Formula & Symmetry & Case & Theory & Remark & Result \\
\hline
GeSe2 & #43 & Ga substitutional on Ge & r2SCAN+rVV10, against HSE06's band edges & - & depth of the defect's deepest level from the nearer band edge 0.73 eV; acceptor energy level EA measured from the top of the valence band 0.73 eV; classical barrier for nonradiative carrier capture 0.74 eV; acceptor-related emission peak energy 1.23 eV \\
2H-LiNbS2 & P63/mmc & interstitial H & r2SCAN+rVV10, against HSE06's band edges & - & depth of the defect's deepest level from the nearer band edge 0.23 eV; donor energy level below the bottom of the conduction band 0.23 eV; E_f(H_i⁺, EF = E_VBM) 1.11 eV \\
Sb16Se21S3 & #2 & H interstitial & r2SCAN+rVV10, against HSE06's band edges & - & depth of the defect's deepest level from the nearer band edge 0.50 eV; donor energy level below the bottom of the conduction band 0.50 eV; acceptor energy level EA measured from the top of the valence band 0.97 eV; E_f(H_i⁺, EF = E_VBM) 0.33 eV \\
Ga5Bi3O12 & #230 & Al interstitial & r2SCAN, against HSE06's band edges & - & depth of the defect's deepest level from the nearer band edge 1.33 eV \\
CdK6O4 & #186 & N substitutional on O & r2SCAN+rVV10, against HSE06's band edges & - & depth of the defect's deepest level from the nearer band edge 0.87 eV; donor energy level below the bottom of the conduction band 2.24 eV; depth of the impurity acceptor level above the top of the valence band 2.57 eV \\
AlGaSb2 & #115 & Mg interstitial & r2SCAN+rVV10, against HSE06's band edges & - & depth of the defect's deepest level from the nearer band edge 0.24 eV \\
CuAg2PTe4 & #82 & H interstitial & r2SCAN+rVV10, against HSE06's band edges & - & depth of the defect's deepest level from the nearer band edge 0.20 eV; donor energy level below the bottom of the conduction band 0.20 eV; acceptor energy level EA measured from the top of the valence band 0.28 eV; E_f(H_i⁺, EF = E_VBM) 1.36 eV \\
Bi4As2S3 & P-3m1 & interstitial H & a hydrogen-like model (on r2SCAN+rVV10's band mass) & a hydrogen-like estimate & depth of the defect's deepest level from the nearer band edge 0.00 eV; donor energy level below the bottom of the conduction band 0.00 eV \\
4H-SiC & P63mc & Al on Si's site & r2SCAN, against HSE06's band edges & - & depth of the defect's deepest level from the nearer band edge 0.24 eV; aluminum acceptor depth relative to the valence band edge 0.24 eV \\
As2Se2S & C2/m & interstitial H & r2SCAN+rVV10, against HSE06's band edges & - & depth of the defect's deepest level from the nearer band edge 0.30 eV; donor energy level below the bottom of the conduction band 0.30 eV; acceptor energy level EA measured from the top of the valence band 0.81 eV; E_f(H_i⁺, EF = E_VBM) 0.59 eV \\
W2CuLuO8 & #13 & N substitutional on O & r2SCAN, against HSE06's band edges & - & depth of the defect's deepest level from the nearer band edge 0.25 eV; depth of the impurity acceptor level above the top of the valence band 0.25 eV \\
Bi2O2S & #58 & P substitutional on Bi & r2SCAN, against HSE06's band edges & - & depth of the defect's deepest level from the nearer band edge 0.40 eV \\